DFT results

a Si dangling bond (backed by three C) near the interface of SiO2 on the polar faces of 4H-SiC (0.8 Å into the 4H-SiC from interface 1, the Si face, (0001), of 4H-SiC against SiO2) was studied in HISS (remark: one site in one model; the same calculation in HSE06 failed its lab check), where its transition level above valence band of 4H-SiC (+1/0) equals 1.99 eV and its transition level above valence band of 4H-SiC (0/-1) equals 3.54 eV.